Compound	Space group	Case	Method	Result
Ag3Cu4	I4/mmm	(100) surface, 4.2 Å film	EAM (force field)	γ_surf 1.23 J/m^2
Ti4TaRu3Cu2	Cm	neutral Ru-on-Ti antisite (site 3 of 4), 30-atom cell	r2SCAN	DOS within ~0.4 eV of E_F 0.645 states/eV per atom
tetragonal Zr₂Ni₂Sn	P4₂/mnm	Vac_{Sn}[0], 40-atom host supercell, chemical potentials taken from the elemental phases	PBEsol	formation energy 3.61 eV
B19 TiPt	-	(110) facet, film thickness 7.1 Å	PBEsol	calculated band gap 0.00 eV
monoclinic In₃P₂As	C2	-	GW (G₀W₀@r2SCAN)	calculated band gap 0.98 eV
cubic CsRb₂CrF₆	Fm3̄m	-	LDA+U	maximum local spin moment 2.859 Bohr magnetons
Sc2IrInO8	Cmmm	neutral In-on-Sc antisite, 24-atom cell	PBEsol	DOS within ~0.4 eV of E_F 0.443 states/eV per atom
Cd3PCl3	Pm	Li substituting for Cd (site 2 of 3), 1 in 12	r2SCAN	substitutional energy -0.42 eV
monoclinic MgSnGeO₃	Cm	-	r2SCAN	strong-absorption onset (α = 10 μm⁻¹) 2.736 eV; reflectance at 589 nm 18.35 %; optical constant n at 589 nm 2.499; extinction coefficient k at 589 nm 0.000; optical constant n at 193 nm 1.695; extinction coefficient k at 193 nm 1.078
tetragonal ordered Zn₂Si₀.₅Ge₀.₅O₄	I4̄	-	rigid-ion Morse (force field)	average volume per atom 11.7 A^3/atom
monoclinic RuBiSb	P2₁/c	(110) facet, film thickness 8.7 Å	PBEsol	WF 4.35 eV
monoclinic Ag₅PS₄Cl₂	Cm	Vac_{Ag}[0] (3-fold site), 36-atom host supercell, chemical potentials taken from the elemental phases	PBEsol	formation energy 0.70 eV